Calculated properties

r2SCAN predicts that Sr5Pt2Zn5 in C2/m has a field gradient Vzz (Pt) of 17.5 ×10²¹ V/m² and a field gradient's asymmetry (Pt) of 0.18. r2SCAN gives Rh6IrAl in P4/mmm a field gradient Vzz (Ir) of 0.11 ×10²¹ V/m², a field gradient's asymmetry (Ir) of 0.00, a quadrupole coupling size (Ir) of 2.16 MHz and a highest NQR line (Ir) of 1.08 MHz. r2SCAN+rVV10 predicts that Rb5AuO2Se in P4/mmm has a field gradient Vzz (Au) of -59.3 ×10²¹ V/m², a field gradient's asymmetry (Au) of 0.00, a quadrupole coupling size (Au) of 785 MHz and a highest NQR line (Au) of 392 MHz. r2SCAN gives Ir2B3 in P6_3/mmc a field gradient Vzz (Ir) of -41.2 ×10²¹ V/m², a field gradient's asymmetry (Ir) of 0.00, a quadrupole coupling size (Ir) of 814 MHz and a highest NQR line (Ir) of 407 MHz. r2SCAN predicts that LaIrP in P2_13 has a field gradient Vzz (La) of -0.06 ×10²¹ V/m², a quadrupole coupling size (La) of 0.279 MHz, a highest NQR line (La) of 0.060 MHz, a field gradient Vzz (Ir) of 32.1 ×10²¹ V/m² and a field gradient's asymmetry (Ir) of 0.00. r2SCAN gives CaPtInGa in C2/m a field gradient Vzz (Pt) of 11.2 ×10²¹ V/m² and a field gradient's asymmetry (Pt) of 0.78. r2SCAN gives MgPd8Pt2 in C2/m a field gradient Vzz (Pt) of -3.89 ×10²¹ V/m² and a field gradient's asymmetry (Pt) of 0.00. r2SCAN gives CaAu2Sb in Pmmm a field gradient Vzz (Au) of 35.9 ×10²¹ V/m² and a field gradient's asymmetry (Au) of 0.37. r2SCAN predicts that ErIrGe in Pnma has a field gradient Vzz (Ir) of 13.9 ×10²¹ V/m², a field gradient's asymmetry (Ir) of 0.96, a quadrupole coupling size (Ir) of 275 MHz and a highest NQR line (Ir) of 157 MHz. r2SCAN gives ScAu2Zn2Ga2 in R-3m a field gradient Vzz (Au) of 9.11 ×10²¹ V/m² and a field gradient's asymmetry (Au) of 0.00. r2SCAN predicts that CaMg2Pt in Cmcm has a field gradient Vzz (Pt) of -7.09 ×10²¹ V/m² and a field gradient's asymmetry (Pt) of 0.73. r2SCAN gives RbHgBeF6 in C2 a field gradient Vzz (Hg) of -9.32 ×10²¹ V/m² and a field gradient's asymmetry (Hg) of 0.47. r2SCAN gives Ba2AgAu2 in Immm a field gradient Vzz (Au) of 22.8 ×10²¹ V/m², a field gradient's asymmetry (Au) of 0.02, a quadrupole coupling size (Au) of 302 MHz and a highest NQR line (Au) of 151 MHz. r2SCAN gives BaPt4B4 in I4/m a field gradient Vzz (B) of -0.97 ×10²¹ V/m². r2SCAN gives NaBi2IrO6 in P2_1/c a field gradient Vzz (Ir) of 3.51 ×10²¹ V/m², a field gradient's asymmetry (Ir) of 0.76, a quadrupole coupling size (Ir) of 69.3 MHz and a highest NQR line (Ir) of 37.8 MHz. r2SCAN predicts that Cu2HgF8 in P4/mcc has a field gradient Vzz (Hg) of -0.093 ×10²¹ V/m² and a field gradient's asymmetry (Hg) of 0.00. r2SCAN gives Ti4Ir2Cu3 in P-3m1 a field gradient Vzz (Ir) of 6.24 ×10²¹ V/m², a field gradient's asymmetry (Ir) of 0.07, a quadrupole coupling size (Ir) of 123 MHz and a highest NQR line (Ir) of 61.6 MHz. r2SCAN+rVV10 predicts that BaAuScTe3 in Pnma has a field gradient Vzz (Au) of 2.76 ×10²¹ V/m² and a field gradient's asymmetry (Au) of 0.71. r2SCAN predicts that SrPt2B2C in I4/mmm has a field gradient Vzz (B) of -1.73 ×10²¹ V/m², a quadrupole coupling size (B) of 1.70 MHz, a highest NQR line (B) of 0.849 MHz and a field gradient Vzz (C) of -2.28 ×10²¹ V/m². r2SCAN+rVV10 predicts that CeAuBr6 in C2/m has a field gradient Vzz (Au) of 2.06 ×10²¹ V/m², a field gradient's asymmetry (Au) of 0.44, a quadrupole coupling size (Au) of 27.2 MHz and a highest NQR line (Au) of 14.0 MHz. r2SCAN gives MoPd2Au in P4/mmm a field gradient Vzz (Mo) of 0.58 ×10²¹ V/m², a quadrupole coupling size (Mo) of 0.306 MHz, a highest NQR line (Mo) of 0.092 MHz and a field gradient Vzz (Pd) of -0.37 ×10²¹ V/m². r2SCAN gives Y5IrIn2 in Pnma a field gradient Vzz (Ir) of -17.0 ×10²¹ V/m², a field gradient's asymmetry (Ir) of 0.33, a quadrupole coupling size (Ir) of 336 MHz and a highest NQR line (Ir) of 171 MHz. r2SCAN+rVV10 gives HgGe2Br4 in Cm a field gradient Vzz (Hg) of -8.73 ×10²¹ V/m², a field gradient's asymmetry (Hg) of 0.80, a quadrupole coupling size (Hg) of 81.7 MHz and a highest NQR line (Hg) of 45.0 MHz. r2SCAN+rVV10 predicts that Rb3Au3Sb2 in R-3m has a field gradient Vzz (Au) of -43.3 ×10²¹ V/m², a field gradient's asymmetry (Au) of 0.20, a quadrupole coupling size (Au) of 572 MHz and a highest NQR line (Au) of 288 MHz.